Calculated properties

PBEsol ΔSCF on r2SCAN+rVV10 geometries run on amorphous SiO2 with 4.1 OH per nm², C atom (in a molecule with no bond to the surface; bonded to 4 C) of intact adsorbed tBuCOOH, coverage 0.69 per nm² (remark: its lab check passed, but had no case like this; one small patch, and a learned potential made the glass; the surface is metastable, as it has a lower form) finished: binding energy Eb of the carbon 1s level with respect to the vacuum level of the surface without adsorbates (calibrated to one measured line) = 291.03 eV